Simulation summary

Calculations on NiPtAu$_8$ (P4/m, #83) with HSE06 yield a calculated energy band gap of 0.0 eV.